Computed values

1. substitutional Pd on the Ti site 4.2 Å below the Si-terminated C49-TiSi₂(021) surface, a shortest, c intermediate, b longest axis: RPBE on rescaled rev-vdW-DF2 geometries (remark: the same calculation in rev-vdW-DF2 missed its lab check on pure metals; the real surface would probably be partly covered by its own adatoms) substitution energy (Pd taken from solid Pd, Ti returned to solid Ti) 2.42 eV, segregation energy (from the like site 4.5 Å deep, negative if this site is favored) 0.11 eV
2. S in place of one N atom 4.3 Å below the TiN(100) surface: RPBE on rescaled rev-vdW-DF2 geometries (remark: the same calculation in rev-vdW-DF2 missed its lab check on pure metals) substitution energy (S taken from gaseous H2S minus H2, N returned to gaseous NH3 minus 3/2 H2) 2.45 eV